Calculated properties

Crystal & System & Theory & Remark & Result \\
\hline
gaseous WO & name: tungsten monoxide & ωB97M-V//ωB97X-D3(BJ) & includes a large, rough spin-orbit shift; a ground state's spin is unsure & AEA 0.99 eV \\
gaseous InH3(AsH3) & name: (arsine)trihydridoindium & PBE0-D3(BJ)//ωB97X-D3(BJ) & not checked against measurements & adiabatic electron affinity EA_ad (anion undergoes rearrangement) 0.65 eV; VDE (rearranged anion) 2.40 eV \\
gaseous MgCp(NEt2) & name: (cyclopentadienyl)(diethylamido)magnesium & B2GP-PLYP-D3(BJ)//ωB97X-D3(BJ) & not checked against measurements; the ion is at best metastable & AEA -0.13 eV; vertical detachment energy of the anion 0.72 eV \\
gaseous SbCl(OtBu) & name: (tert-butoxo)chloroantimony & ωB97M-V//ωB97X-D3(BJ) & not checked against measurements & AEA 1.55 eV \\
gaseous MnEt(CO)3 & name: tricarbonyl(ethyl)manganese & ωB97M-V//ωB97X-D3(BJ) & not checked against measurements & AEA 1.33 eV \\
gaseous BH(tBu)2 & name: bis(tert-butyl)borane & CCSD(T)//ωB97X-D3(BJ) & not checked against measurements; more diffuse functions might bind the anion more; the ion is at best metastable & AEA -0.22 eV; vertical detachment energy of the anion 0.12 eV \\
gaseous Hf(NiPr2)(OMe)2 & name: (diisopropylamido)dimethoxohafnium & ωB97M-V//ωB97X-D3(BJ) & not checked against measurements & AEA 0.25 eV \\
gaseous BH(AsH3) & name: (arsine)hydridoboron & B2GP-PLYP-D3(BJ)//ωB97X-D3(BJ) & not checked against measurements; a ground state's spin is unsure; a species has a lower, rearranged form; the neutral has a lower form; this method's vertical and adiabatic electronic energies are in an impossible order, so at least one is poor & adiabatic electron affinity EA_ad (anion undergoes rearrangement) 3.74 eV \\